Calculated properties

CrRb2Br4 (I4/mmm) | PET-OMat-S (machine-learned potential) | single-crystal elastic constant C44: 4.52 GPa | Poisson's ratio νH in the Hill approximation: 0.309 | longitudinal wave velocity of the polycrystalline aggregate: 2.631 km/s | aggregate shear-wave velocity VS: 1.382 km/s | elastic Debye temperature θD: 140.7 K